Simulation summary

CuCeNTe [P4/nmm] by DFT-r2SCAN => average volume per atom 19.3 Å³ per atom
InRhNiMg [F-43m] by DFT-r2SCAN => average volume per atom 15.0 Å³ per atom
InNa2SbSe4 [P2/m] by r2SCAN+rVV10 => In-site Vzz -0.71 ×10²¹ V/m², indium electric field gradient (EFG) asymmetry parameter 0.40, magnitude of CQ(In) 13.2 MHz, highest NQR transition frequency for In 2.17 MHz, Sb-site Vzz 1.17 ×10²¹ V/m², antimony electric field gradient (EFG) asymmetry parameter 0.44
AgYCs2At6 [Fm-3m] by r2SCAN+rVV10 => average Bader volume of Cs 44.6 Å3, average Bader volume of Y 16.5 Å3, average Bader volume of Ag 20.9 Å3, average Bader volume of At 56.1 Å3
Ag5Ba6Ge [Immm] by DFT-r2SCAN => Ge-site Vzz 2.53 ×10²¹ V/m², germanium electric field gradient (EFG) asymmetry parameter 0.69, magnitude of CQ(Ge) 12.0 MHz, highest NQR transition frequency for Ge 1.92 MHz
ScYCS [R3m] by DFT-r2SCAN => average Bader volume of Y 13.8 Å3, average Bader volume of Sc 10.2 Å3, average Bader volume of C 19.5 Å3, average Bader volume of S 25.0 Å3
SnNi3Mg2 [R-3m] by DFT-r2SCAN => average volume per atom 15.0 Å³ per atom
NbNa2F6 [P4_2/mnm] by DFT-r2SCAN => Weiss temperature -0.33 K